{"formula": "CoPtCu4", "sg": "P-3m1", "xc": "GGA-PBEsol", "average DOS within approximately ±0.2 eV of the Fermi level [states/eV per atom]": 0.586, "spin polarization near EF [%]": -43.11, "Hill shear modulus [GPa]": 78.92, "polycrystalline Young's modulus (Hill) [GPa]": 208.8, "elastic modulus C11 [GPa]": 350.3, "elastic modulus C12 [GPa]": 143.8}
{"formula": "C2Sn5Pb", "sg": "Pmm2", "xc": "PET-OMat-S (machine-learned potential)", "bulk modulus [GPa]": 49}
{"formula": "Ta4Cr", "case": "(100) film, about 7 Å thick ({210} on the underlying cubic axes), with V for the outermost Ta", "xc": "SCAN+rVV10", "remark": "doubtful", "maximum local spin moment [Bohr magnetons]": 2.078}
{"formula": "monoclinic Ba₃LaS₄", "sg": "P2/c", "xc": "HSE06 hybrid DFT", "average DOS within approximately ±0.4 eV of the Fermi level [states/eV per atom]": 0.260}
{"formula": "rocksalt hafnium(IV) carbide", "sg": "Fm3̄m", "case": "Li atom occupying a Hf lattice site, 1 in 16", "xc": "HSE06 hybrid DFT", "substitutional energy [eV]": 6.92}
{"formula": "(100)-oriented tetragonal ZrMoN surface", "sg": "P4/nmm", "case": "6.4 Å film", "xc": "r²SCAN+SOC", "surface energy σ [J/m²]": 3.11}
{"formula": "(101̄0)-oriented hexagonal Y₃PdAl₅ surface", "sg": "P6̄2m", "case": "12.1 Å film", "xc": "GGA-PBEsol", "average DOS within approximately ±0.2 eV of the Fermi level [states/eV per atom]": 0.698}
{"formula": "cubic BaOs₄Sb₁₂", "sg": "Im3̄", "case": "neutral missing Sb atom, 34-atom cell, from the pure elements", "xc": "HSE06 hybrid DFT", "remark": "doubtful: it includes the strain energy of another functional's geometry", "E_form [eV]": 2.56}